Within PET-OMat-S (machine-learned potential), LaPtIn4Ga2 (P4/mmm) (+1.5% biaxial strain in the (001) plane) is found to have a V/N of 23.8 A^3/atom.

Within r2SCAN, PtRh6Mg (No. 12) (external pressure of 7.5 GPa) is found to have a V/N of 13.7 A^3/atom.